formula; symmetry; system; theory; remark; middle principal value of the elastic dipole tensor [eV]; highest principal value of the elastic dipole tensor [eV]
CuAl2; I4/mcm; Si on Cu's site, θ phase structure, 96-site supercell; DFT-r2SCAN; the lone Si has another site of nearly the same energy; 2.2; 4.8